DFT results

formula, case, functional, remark, result
isolated system of one neutral calcium atom and one neutral silver atom, for the lowest-energy unrestricted determinant found, scalar-relativistic MP2, unlike r2SCAN's, twice the total spin projection (2S_z) at 0.6 Å 1
In-Zn-O in the amorphous phase (In:Zn at. ratio 1:5), "In atom (neighbours O at 2.04, 2.08, 2.12, 2.13 and 2.20 Å; nearest metal Zn at 2.86 Å), melt-quench model no. 2, without defects", HSE06 ΔSCF on r2SCAN geometries, not checked against measurements; a learned potential made the glass, "In 3d chemical shift in binding energy, referenced to the average of all In sites in the defect-free film -0.58 eV"
N_O defect in a-In-Ga-Zn-O with a cation ratio of In:Ga:Zn = 4:2:3, "defect charge -1, nitride anion with one Zn–N bond of 1.90 Å and three In–N bonds of 2.07, 2.17 and 2.43 Å", r2SCAN, a learned potential made the glass, largest harmonic vibrational wavenumber with only the defect atoms free to move 620 cm^-1; Bader charge on that N atom -1.51 e
an O vacancy with added H near the interface of amorphous SiO2 on amorphous InGaZnO4, 1.6 Å into the amorphous SiO2 from interface 1, r2SCAN, one site in one model; the passivant doesn't stay bonded at the defect; an unsure charge correction; not checked against measurements, "binding energy with respect to atomic H (positive = exothermic binding) at EF = EV of amorphous InGaZnO₄ 3.82 eV; energy released on binding a free H atom, with the Fermi level at mid-gap of amorphous InGaZnO₄ 3.07 eV; Eb(H) at EF = EC of a-InGaZnO₄ (vs. free H atom, Eb > 0 means bound) 2.31 eV"
formation of surface-bound Co(Me-amd) and CH₃NC(CH₃)NCH₂ species from adsorbed Co(CH₃NC(CH₃)NCH₂)(Me-amd) on the Co/Si-terminated CoSi(100) facet, "Me-amd: N,N'-dimethylacetamidinate", r2SCAN+rVV10//rev-vdW-DF2, "the same calculation in rev-vdW-DF2 missed its lab check; the energy of spin polarization is rev-vdW-DF2's; no saddle, and the path may rise further; the slab's lower magnetic state isn't used", "activation energy along the proposed path, from the adsorbed reactant 0.55 eV"
a-InGaZnO (In:Ga:Zn = 1:3:2), "O atom (bonded to 2 Ga and 2 Zn; to 2 Ga and 1 Zn without the defect; 3.83 Å from the defect) at interstitial H (charge -1; as H on metal; nearest metals Ga at 1.6 Å, Zn at 2.0 Å, Ga at 2.6 Å, Ga at 2.9 Å and Ga at 3.0 Å)", r2SCAN, "not checked against measurements; a learned potential made the glass; usually not the lowest form at this charge; without the cell's charged background, about 0.2 eV higher per unit of positive charge; with the core hole its sign may differ", "O 1s binding energy shift in the initial-state approximation, relative to the O mean in the pristine film -0.08 eV; initial-state O 1s core-level binding energy shift relative to the same atom in the defect-free structure -0.18 eV"
bare (1̄11) surface of monoclinic ZrO₂, "reaction Hf(NEtMe)4 → Hf(NEtMe)3* + NEtMe* (dissociative adsorption), 1.33 nm² surface cell", RPBE//r2SCAN+rVV10, not checked against measurements; a more strongly bound state lies off this path, E_ads before reaction (negative = bound) 0.62 eV
Mo(CO)₂(a) → Mo(CO)(a) + CO(a) on the molybdenum (111) surface, -, harmonic transition-state theory on r2SCAN+rVV10//rev-vdW-DF2, the same calculation in rev-vdW-DF2 missed its lab check on barriers; the saddle has no imaginary mode on a rigid slab, lg(k_fwd/s⁻¹) at 200 °C 9.9; lg(k_fwd/s⁻¹) at 300 °C 10.6; lg(k_fwd/s⁻¹) at 400 °C 11.0; base-10 logarithm of the per-site reverse rate constant in s⁻¹ at 300 °C and unit coverages 10.3
"m-Hf₀.₅Zr₀.₅O₂ (111) slab in vacuum (P21/c, 5 cation layers)", "alternating planes of hafnium and zirconium, uptake of 1 HCl per 49 Å² cell on each face", r2SCAN+rVV10, the same calculation in HSE06 missed its lab check; sensitive to the arrangement of H; the k-mesh can miss a band edge, "depth of the bulk valence band maximum below the higher of the two surface vacuum levels 8.11 eV; IP (bulk VBM, lower-vacuum-level side) 8.08 eV"
dissociation of adsorbed CHCHCO into adsorbed CCHCO and H on Ni(111), -, harmonic transition-state theory on r2SCAN+rVV10//rev-vdW-DF2, the same calculation in rev-vdW-DF2 missed its lab check on barriers, lg(k_fwd/s⁻¹) at 200 °C 6.6; lg(k_fwd/s⁻¹) at 300 °C 7.8; lg(k_fwd/s⁻¹) at 400 °C 8.6; base-10 logarithm of the per-site reverse rate constant in s⁻¹ at 300 °C and unit coverages 8.3
otherwise H-terminated Si(001)-(2×1), "reaction SnH3* + H* → SnH2* + H2(g) (elimination from an adsorbed fragment; the group's H leaves with the other site's H) at the two atoms of one dimer (Ge-SnH3 and Ge-H), 2.36 nm² supercell", RPBE//r2SCAN+rVV10, not checked against measurements; the path's product lies well above the lowest, "energy of reaction including desorption of the gaseous product 1.40 eV; reaction energy (to the adsorbed products, before desorption) 1.39 eV; E_des of the gas-phase product 0.01 eV"
Sn-substituted Ruddlesden-Popper Sr₂TiO₄ (2 Sn on Ti sites per 4 f.u.), "lowest arrangement found, stress-free, space group P21/c, the ideal Ruddlesden-Popper cell's axes a ≤ b, single domain at 0 K and fixed strain", PBEsol, the same calculation in r2SCAN+rVV10 missed its lab check, min. principal dielectric constant (static) 16.8; median eigenvalue of the static permittivity tensor εs 27.7; largest principal component of the total (electronic + ionic) static dielectric tensor 28.8